Simulation summary

HfMoO4F2 [Pmmm, orthorhombic]; GGA-PBE; theoretical band gap 0.0 eV
calcium dichloride [Fm-3m, cubic], +3.38% shear strain between [110] and [001]; revPBE; theoretical band gap 5.3 eV; vs observed: unstrained CaCl2 (Pnnm): band gap 10.5 eV (single crystal, XPS and quantum yield)
InGa2AlSb4 [R3m]; HSE; theoretical band gap 0.6 eV
tetragonal strontium tungsten oxide, -4.5% biaxial strain in the (001) plane, other dimensions held; GGA-PBEsol; theoretical band gap 4.4 eV
InGa5Al2N8 [P-42m, tetragonal]; HSE; theoretical band gap 3.1 eV
Bi2FeAlO6 [R3, rhombohedral]; SCAN; theoretical band gap 1.8 eV
CdZn3S2Te2 [Cmm2, orthorhombic], +1% biaxial strain in the (010) plane; HSE06@PBE; theoretical band gap 1.5 eV
Ce3ZrO8 [C2/c, monoclinic], +2.4% biaxial strain in the (010) plane; r²SCAN0; theoretical band gap 4.5 eV